wurtzite BeO (space group P63mc), Gd on Be's site; r²SCAN; shortest Gd–O separation, defect charge -2 2.11 Å; gadolinium displacement from the lattice site in the -2 charge state 0.39 Å; shortest Gd–O separation, defect charge -3 2.13 Å; gadolinium displacement from the lattice site in the -3 charge state 0.39 Å